compound & space group & system & theory & remark & sole stable charge state [e] \\
\hline
BiSbTe3 & P2/m, no. 10 & Al dopant on a Bi site, alloy with an ordered atomic arrangement & HSE06 & a further charge may be stable; this method missed its lab check & 0.00 \\
luzonite Ga$_3$AlAs$_4$ & - & $\mathrm{B_{Al}}$, an ordered alloy & DD-RSH-CAM & - & 0.00 \\